Calculated properties

Calculations on Cs5V2Cl12 (P-1) with r²SCAN+U+rVV10 yield a cell volume per atom of 36.8 Å³/atom.
With r²SCAN+U, we obtain for Ca3CeMn4O12 (Pm) a cell volume per atom of 10.9 Å³/atom.